Computed values

r2SCAN meta-GGA run on amorphous In-Ga-Zn oxide (In:Ga:Zn = 3:1:1), O atom (bonded to 3 In; 2.90 Å from the defect) at interstitial H (charge +1; as a hydroxyl; nearest metals In at 2.6 Å, In at 2.7 Å, In at 2.8 Å, Ga at 2.8 Å and In at 3.0 Å) (remark: not checked against measurements; a learned potential made the glass; without the cell's charged background, about 0.2 eV higher per unit of positive charge; with the core hole its sign may differ) finished: initial-state O 1s core-level binding energy shift relative to the O average in the defect-free film = -0.24 eV, defect-induced initial-state shift in the O 1s binding energy of the same atom = 0.14 eV
r2SCAN meta-GGA run on amorphous mixed oxide of indium, gallium and zinc in the atomic proportions 2:1:1, O atom (bonded to 4 In; 3.84 Å from the defect) at interstitial H (charge -1; as H on metal; nearest metals In at 1.8 Å, Ga at 2.4 Å, In at 2.6 Å, In at 3.2 Å and Zn at 3.4 Å) (remark: not checked against measurements; a learned potential made the glass; usually not the lowest form at this charge; includes a lasting rearrangement of the glass; without the cell's charged background, about 0.2 eV higher per unit of positive charge; with the core hole its sign may differ) finished: initial-state O 1s core-level binding energy shift relative to the O average in the defect-free film = 0.00 eV, defect-induced initial-state shift in the O 1s binding energy of the same atom = -0.03 eV
r2SCAN meta-GGA run on low-density amorphous InGaZnO₄ (4.75 g/cm³), O atom (bonded to 1 Ga and 3 Zn; 3.88 Å from the defect) at an O vacancy (charge +2; the missing O was bonded to 1 In, 1 Ga and 1 Zn; nearest metals Zn at 1.9 Å, In at 2.2 Å, Ga at 2.5 Å, Ga at 3.2 Å and Ga at 3.3 Å) (remark: not checked against measurements; a learned potential made the glass; without the cell's charged background, about 0.2 eV higher per unit of positive charge; with the core hole its sign may differ) finished: initial-state O 1s core-level binding energy shift relative to the O average in the defect-free film = -0.23 eV, defect-induced initial-state shift in the O 1s binding energy of the same atom = 0.28 eV
r2SCAN meta-GGA run on amorphous mixed oxide of indium, gallium and zinc in the atomic proportions 10:1:1, O atom (bonded to 3 In and 1 Zn; 3.47 Å from the defect) at interstitial H (charge -1; as H on metal; nearest metals In at 1.9 Å, In at 2.2 Å, In at 2.6 Å, In at 3.2 Å and In at 3.3 Å) (remark: not checked against measurements; a learned potential made the glass; usually not the lowest form at this charge; without the cell's charged background, about 0.2 eV higher per unit of positive charge; with the core hole its sign may differ) finished: initial-state O 1s core-level binding energy shift relative to the O average in the defect-free film = 0.03 eV, defect-induced initial-state shift in the O 1s binding energy of the same atom = -0.14 eV
r2SCAN meta-GGA run on amorphous In-Zn mixed oxide with a molar In-to-Zn ratio of 1:3, O atom (bonded to 1 In and 3 Zn; to 1 In and 4 Zn without the defect; 3.80 Å from the defect) at an O vacancy holding one H (charge -1; as H on metal; the missing O was bonded to 1 In and 3 Zn; nearest metals In at 1.4 Å, Zn at 1.8 Å, Zn at 2.1 Å, Zn at 2.7 Å and Zn at 3.3 Å) (remark: not checked against measurements; a learned potential made the glass; it may ionize in a larger cell; metals trap two of the electrons, and in HSE06 such forms are almost never as stable as charge +1; without the cell's charged background, about 0.2 eV higher per unit of positive charge; with the core hole its sign may differ) finished: initial-state O 1s core-level binding energy shift relative to the O average in the defect-free film = -0.21 eV, defect-induced initial-state shift in the O 1s binding energy of the same atom = -0.13 eV
r2SCAN meta-GGA run on amorphous In-Ga-Zn oxide (In:Ga:Zn = 4:2:3), O atom (bonded to 1 In and 2 Zn; to 1 In and 3 Zn without the defect; 2.92 Å from the defect) at an O vacancy holding one H (charge +1; as H on metal; the missing O was bonded to 3 In and 1 Zn; nearest metals In at 2.1 Å, In at 2.3 Å, Zn at 2.3 Å, In at 2.4 Å and Zn at 3.2 Å) (remark: not checked against measurements; a learned potential made the glass; without the cell's charged background, about 0.2 eV higher per unit of positive charge; with the core hole its sign may differ) finished: initial-state O 1s core-level binding energy shift relative to the O average in the defect-free film = -0.46 eV, defect-induced initial-state shift in the O 1s binding energy of the same atom = 0.08 eV
r2SCAN meta-GGA run on amorphous mixed oxide of indium, gallium and zinc in the atomic proportions 5:1:6, O atom (bonded to 1 In, 1 Ga and 2 Zn; 2.72 Å from the defect) at interstitial H (charge +1; as a hydroxyl; nearest metals Zn at 2.2 Å, Zn at 2.3 Å, Zn at 2.4 Å, In at 2.8 Å and In at 2.9 Å) (remark: not checked against measurements; a learned potential made the glass; without the cell's charged background, about 0.2 eV higher per unit of positive charge; with the core hole its sign may differ) finished: initial-state O 1s core-level binding energy shift relative to the O average in the defect-free film = 0.77 eV, defect-induced initial-state shift in the O 1s binding energy of the same atom = 0.57 eV
r2SCAN meta-GGA run on amorphous mixed oxide of indium, gallium and zinc in the atomic proportions 1:1:2, O atom (bonded to 2 In, 1 Ga and 1 Zn; 2.99 Å from the defect) at interstitial H (charge -1; as H on metal; nearest metals Zn at 1.5 Å, In at 2.0 Å, In at 3.3 Å, Zn at 3.6 Å and In at 3.7 Å) (remark: not checked against measurements; a learned potential made the glass; usually not the lowest form at this charge; includes a lasting rearrangement of the glass; without the cell's charged background, about 0.2 eV higher per unit of positive charge; with the core hole its sign may differ) finished: initial-state O 1s core-level binding energy shift relative to the O average in the defect-free film = -0.09 eV, defect-induced initial-state shift in the O 1s binding energy of the same atom = -0.16 eV
r2SCAN meta-GGA run on amorphous Ga-Zn mixed oxide with a molar Ga-to-Zn ratio of 5:1, O atom (bonded to 4 Ga; 3.10 Å from the defect) at interstitial H (charge +1; as a hydroxyl; nearest metals Ga at 2.3 Å, Ga at 2.4 Å, Zn at 2.4 Å, Ga at 2.7 Å and Ga at 2.8 Å) (remark: not checked against measurements; a learned potential made the glass; without the cell's charged background, about 0.2 eV higher per unit of positive charge; with the core hole its sign may differ) finished: initial-state O 1s core-level binding energy shift relative to the O average in the defect-free film = -0.13 eV, defect-induced initial-state shift in the O 1s binding energy of the same atom = -0.01 eV
r2SCAN meta-GGA run on amorphous In-Ga mixed oxide with a molar In-to-Ga ratio of 1:1, O atom (bonded to 1 In and 2 Ga; 3.08 Å from the defect) at an O vacancy (charge 0; the missing O was bonded to 1 In and 2 Ga; nearest metals Ga at 1.5 Å, Ga at 1.6 Å, In at 2.3 Å, In at 3.5 Å and Ga at 3.6 Å) (remark: not checked against measurements; a learned potential made the glass; includes a lasting rearrangement of the glass; with the core hole its sign may differ) finished: initial-state O 1s core-level binding energy shift relative to the O average in the defect-free film = -0.10 eV, defect-induced initial-state shift in the O 1s binding energy of the same atom = -0.23 eV
r2SCAN meta-GGA run on amorphous mixed oxide of indium, gallium and zinc in the atomic proportions 1:1:4, O atom (bonded to 1 Ga and 3 Zn; 2.63 Å from the defect) at an O vacancy holding one H (charge -1; as H on metal; the missing O was bonded to 1 Ga and 3 Zn; nearest metals Ga at 1.7 Å, Zn at 2.0 Å, Zn at 2.5 Å, Zn at 2.6 Å and Zn at 3.3 Å) (remark: not checked against measurements; a learned potential made the glass; it may ionize in a larger cell; metals trap two of the electrons, and in HSE06 such forms are almost never as stable as charge +1; includes a lasting rearrangement of the glass; without the cell's charged background, about 0.2 eV higher per unit of positive charge; with the core hole its sign may differ) finished: initial-state O 1s core-level binding energy shift relative to the O average in the defect-free film = -0.11 eV, defect-induced initial-state shift in the O 1s binding energy of the same atom = 0.32 eV
r2SCAN meta-GGA run on amorphous In-Zn mixed oxide with a molar In-to-Zn ratio of 5:1, O atom (bonded to 4 In; 2.70 Å from the defect) at an O vacancy holding one H (charge -1; as H on metal; the missing O was bonded to 3 In; nearest metals In at 1.9 Å, In at 2.0 Å, In at 2.4 Å, In at 2.7 Å and Zn at 4.0 Å) (remark: not checked against measurements; a learned potential made the glass; the structure isn't a minimum in HSE06; it may ionize in a larger cell; metals trap two of the electrons, and in HSE06 such forms are almost never as stable as charge +1; without the cell's charged background, about 0.2 eV higher per unit of positive charge; with the core hole its sign may differ) finished: initial-state O 1s core-level binding energy shift relative to the O average in the defect-free film = -0.16 eV, defect-induced initial-state shift in the O 1s binding energy of the same atom = -0.20 eV
r2SCAN meta-GGA run on amorphous-phase Ga₂O₃, O atom (bonded to 3 Ga; 2.47 Å from the defect) at an O vacancy holding two H (charge 0; as two H on metals; the missing O was bonded to 3 Ga; nearest metals Ga at 1.6 Å, Ga at 1.8 Å, Ga at 2.7 Å, Ga at 2.8 Å and Ga at 3.4 Å) (remark: not checked against measurements; a learned potential made the glass; with the core hole its sign may differ) finished: initial-state O 1s core-level binding energy shift relative to the O average in the defect-free film = 0.44 eV, defect-induced initial-state shift in the O 1s binding energy of the same atom = 0.34 eV
r2SCAN meta-GGA run on amorphous In-Ga mixed oxide with a molar In-to-Ga ratio of 3:1, O atom (bonded to 3 In and 1 Ga; to 2 In and 1 Ga without the defect; 3.52 Å from the defect) at interstitial H (charge -1; as a hydroxyl; nearest metals In at 2.7 Å, In at 2.7 Å, In at 2.7 Å, Ga at 2.8 Å and In at 3.2 Å) (remark: not checked against measurements; a learned potential made the glass; metals trap two of the electrons, and in HSE06 such forms are almost never as stable as charge +1; includes a lasting rearrangement of the glass; without the cell's charged background, about 0.2 eV higher per unit of positive charge; with the core hole its sign may differ) finished: initial-state O 1s core-level binding energy shift relative to the O average in the defect-free film = -0.25 eV, defect-induced initial-state shift in the O 1s binding energy of the same atom = 0.02 eV
r2SCAN meta-GGA run on amorphous In-Ga-Zn oxide (In:Ga:Zn = 5:1:3), O atom (bonded to 2 In, 1 Ga and 1 Zn; 2.76 Å from the defect) at an O vacancy (charge +2; the missing O was bonded to 2 In and 1 Zn; nearest metals Zn at 2.2 Å, In at 2.3 Å, In at 2.7 Å, Zn at 3.2 Å and In at 3.3 Å) (remark: not checked against measurements; a learned potential made the glass; without the cell's charged background, about 0.2 eV higher per unit of positive charge; with the core hole its sign may differ) finished: initial-state O 1s core-level binding energy shift relative to the O average in the defect-free film = 0.22 eV, defect-induced initial-state shift in the O 1s binding energy of the same atom = 0.20 eV
r2SCAN meta-GGA run on amorphous mixed oxide of indium, gallium and zinc in the atomic proportions 2:1:3, O atom (bonded to 1 In and 3 Zn; 2.98 Å from the defect) at interstitial H (charge -1; as a hydroxyl; nearest metals Zn at 2.4 Å, Zn at 2.6 Å, In at 2.7 Å, In at 2.7 Å and Zn at 2.8 Å) (remark: not checked against measurements; a learned potential made the glass; it may ionize in a larger cell; metals trap two of the electrons, and in HSE06 such forms are almost never as stable as charge +1; includes a lasting rearrangement of the glass; without the cell's charged background, about 0.2 eV higher per unit of positive charge; with the core hole its sign may differ) finished: initial-state O 1s core-level binding energy shift relative to the O average in the defect-free film = -0.08 eV, defect-induced initial-state shift in the O 1s binding energy of the same atom = -0.37 eV